Simulation summary

formula, space group, method, result
Sr2ZnBiN, P4/mmm, r²SCAN, wavelength (dip in reflectance) 570 nm; reflectance (dip in reflectance) 33 %
Y3ScIr8, R3m, r²SCAN, reflectance (450 nm) 70 %; reflectance (550 nm) 66 %; reflectance (633 nm) 68 %; reflectance (650 nm) 67 %
LaAg10Al2, Fmmm, r²SCAN, "electrons per atom (filled shells, Al 3p) 2.6; band centre from the Fermi level (filled shells, Al 3p) -3.61 eV"
Ba2PdAu, P21/m, r²SCAN, elastic constant (C11) 46.8 GPa; elastic constant (C12) 25.9 GPa; elastic constant (C13) 21.2 GPa; elastic constant (C22) 49.7 GPa; elastic constant (C23) 28.0 GPa; elastic constant (C33) 53.3 GPa